First-principles data

We ran RPBE//r²SCAN+rVV10 on the ligand transfer Cl* + Zn(C2H5)2 → C2H5* + ZnCl(C2H5), which hands C2H5 to a top Hf atom (originally bonded to 4 O and 3 Cl) on chlorinated monoclinic HfO2(-111), with 9.2 Cl per nm² (1.31 nm² cell) (remark: not checked against measurements; includes the strain of a crowded layer) and found that its energy of the separated products relative to the separated reactants, in the most stable surface configuration found is 0.73 eV.
When an ordered monolayer of the carboxylic acid C9H18O2 (R-COOH → RCOO* + ½ H2, R = octyl) on bare Ir(111) surface (3.93 molecules/nm², 1 per cell) is calculated with rev-vdW-DF2 (remark: this kind of calculation missed its lab check; such tilts were far too large), the chain tilt with respect to the substrate normal is 47 degrees.
We ran r2SCAN on a-SiOₓ with x = 1.75 and one extra Ir atom (q = +3, midgap Fermi level, mean over the most stable site in each supercell) (remark: not checked against measurements; the glass is a bond-switching model) and found that its insertion energy relative to bulk Ir is 8.29 eV and its dissolution energy with respect to a free Ir atom is 1.19 eV.
We ran rev-vdW-DF2 on SiH<sub>3</sub>Cl adsorbed on Cl-precovered (9.1 nm⁻²) Si-terminated NbSi<sub>2</sub>(10-12) (lateral cell area: 1.53 nm²) (remark: this method missed its lab check on clean surfaces; the surface itself rearranges; the layer rearranges into a lower form than its reference; an adsorbed state may be short-lived; the layer has a lower arrangement that the search missed; the search may have missed a lower arrangement of the layer; may include a further rebuilding of the surface) and found that its adsorption energy E<sub>ads</sub> (negative = bound) is -0.29 eV.
When an In atom (bonded to 6 O; to 5 O without the defect; 2.56 Å from the defect) at interstitial H (charge -1; as a hydroxyl; nearest metals In at 2.5 Å, In at 2.6 Å, In at 2.7 Å, Ga at 2.8 Å and Ga at 3.1 Å) in non-crystalline In-Ga oxide of metal composition In:Ga = 2:1 is calculated with LAK on r²SCAN geometries (remark: such values missed their lab check, which had only other elements; a learned potential made the glass; metals trap two of the electrons, and in HSE06 such forms are almost never as stable as charge +1; includes a lasting rearrangement of the glass; the sign means little, as η is near 1), the ¹¹⁵In C_Q is -305 MHz.
When a Br atom (bonded to 2 Zn of the surface) of reacted HBr (split into Br (on Zn) and H (on O)) on bare wurtzite ZnO(10-10) surface (at a coverage of 0.75/nm²) is calculated with HSE06 ΔSCF on r²SCAN+rVV10 geometries (remark: its lab check passed, but had no case like this; other products may be lower), the binding energy E<sub>b</sub> of the bromine 3d5/2 level with respect to the vacuum level of the surface without adsorbates (calibrated to one measured line) is 74.15 eV.
When the band of the Mo-N stretch of NH bonded to Mo and N (one mode per cell) at the reacting site after the step O-MoCl4* + N2H4 → O-MoCl3(NHNH2)* + HCl (earlier: MoCl5 binds at O-H and loses Cl as HCl) on hydroxylated α-cristobalite SiO<sub>2</sub>(101) (single silanols, 4.9 OH/nm²) (A<sub>cell</sub> = 1.6 nm²) is calculated with r²SCAN+rVV10 (remark: the product may have lower forms), the average bond length for the stretching mode is 1.973 angstrom, the Cartesian interatomic force constant along the bond is 9.3 eV/Å² and the weight of the assigned motion in the band is 59 %.
We ran r2SCAN on (100) cleavage with Li replacing Cu atoms at the fracture plane in cubic copper in Fm-3m (3.92 Li atoms/nm² (1 per 4 primitive surface cells), charge-neutral supercell, cleaved between atomic layers 1.79 Å apart) and found that its traction at a rigid opening displacement of 2.2 Å is 4.55 GPa.
When an Al atom (bonded to 4 O at 1.79 to 2.11 Å and 1 N at 1.84 Å; bonded to the added N; 3.6 Å into the amorphous Al2O3 from the interface) at an O vacancy with added N (charge -1; 5.4 Å into the amorphous Al2O3 from the interface) in a stack of amorphous Al<sub>2</sub>O<sub>3</sub> on an amorphous InGa<sub>3</sub>Zn<sub>2</sub>O<sub>8</sub> substrate is calculated with r²SCAN ΔSCF on HSE06 geometries (remark: atoms' shifts narrowly missed their lab check; one small model of the interface; includes a wider rearrangement of the stack; the frozen core made Al's shifts 12% off in test molecules), the Al 2p core-level shift with respect to the mean binding energy in the interior of a-Al<sub>2</sub>O<sub>3</sub> without the defect is -0.21 eV.
We ran RPBE on rescaled r²SCAN geometries on an unsupported (110) film with a thickness of 1.25 nm, made of cubic osmium monosilicide in Pm-3m (6-layer slab) (remark: this method missed its lab check on elements' work functions) and found that its WF is 4.91 eV.
We ran PBEsol on HSE06 geometries on the Si<sub>Zr</sub>–V<sub>O</sub> pair in m-zirconia (charge +1, spin 1/2, on the O site with 3 Zr at a mean 2.09 Å, about C1 symmetry, nucleus: O with 4 Zr at 2.16 to 2.35 Å, 5.96 Å from the atom with the most spin) (remark: this charge is never the stable one) and found that its isotropic hyperfine parameter a for ¹⁷O is -19.4 MHz, its ¹⁷O anisotropic hfi parameter (A∥ − a)/2 is -1.23 MHz, its ¹⁷O NQCC is -1.21 MHz and its N↑ − N↓ in the atom's Voronoi cell is 0.014 electrons.
When the B<sub>C</sub>–B<sub>Si</sub> pair in 3C-silicon carbide (3C polytype, charge +1, spin 1/2, about Cs symmetry, nucleus: C with 4 Si at 1.87 to 1.89 Å, 3.1 Å from the atom with the most spin, mean of 2 alike) is calculated with PBEsol on HSE06 geometries (remark: probably depends on the cell's size), the isotropic ¹³C hyperfine coupling constant is 1.17 MHz, the axial component b of the carbon-13 hyperfine tensor (A∥ = a + 2b) is 2.26 MHz and the N↑ − N↓ in the atom's Voronoi cell is 0.020 electrons.
We ran r²SCAN+rVV10 on a free-standing (101) slab of tetragonal (P42/nmc) HfO<sub>2</sub> with 6 cation layers (indexed on a 3.6 × 3.6 × 5.2 Å cell, with 2 H2O taken up on each face, doped with 1 La for Hf and 1 interstitial H per 45 Å² cell, dopants in the second cation layer at the face with the lower vacuum level before doping) (remark: not checked against measurements; the doped film is only metastable; sensitive to the arrangement of H; the k-mesh can miss a band edge) and found that its ionization energy of the face with the higher pre-doping vacuum level is 6.92 eV, its E<sub>vac</sub> − E<sub>VBM</sub> at the face with the lower vacuum level before doping is 5.98 eV, its electron affinity on the side that had the higher vacuum level in the undoped film is 2.59 eV, its EA on the side with the lower vacuum level before dopant incorporation is 1.65 eV and its calculated energy band gap (counting any surface states) is 4.33 eV.
We ran r²SCAN on HSE06 geometries on the Fe<sub>Ga</sub>–Zn<sub>Ga</sub> pair in wurtzite gallium nitride (charge 0, spin 2, about C1 symmetry, nucleus: N with 1 Fe at 1.95 Å and 3 Ga at 1.95 to 1.97 Å, 1.95 Å from the atom with the most spin) and found that its e²Qq/h (¹⁴N) is -0.79 MHz and its N↑ − N↓ in the atom's Voronoi cell is 0.179 electrons.
When a single Fe adatom at an A step (with a square microfacet) of Pt(111) is calculated with PBEsol, the E(step foot) − E(terrace) is -1.097 eV.
We ran harmonic transition-state theory on optB88-vdW//rev-vdW-DF2 on the reaction AlH3(N(CH3)3)* → AlH3* + N(CH3)3* on Al-terminated θ-CuAl2(001) precovered with 0.5 iPr-amd per nm² (1.83 nm² cell, iPr-amd: N,N'-diisopropylacetamidinate) (remark: the same calculation in rev-vdW-DF2 missed its lab check on clean surfaces' barriers; only an estimate, as no saddle converged; may be too fast, as any rise to the separated fragments isn't counted) and found that its log10 k<sub>f</sub>(200 °C) in s⁻¹ is 6.7, its log10 k<sub>f</sub>(300 °C) in s⁻¹ is 7.8, its log10 k<sub>f</sub>(400 °C) in s⁻¹ is 8.7 and its base-10 logarithm of the reaction probability per incident gas molecule at 300 °C, if not blocked by the layer is 0.0.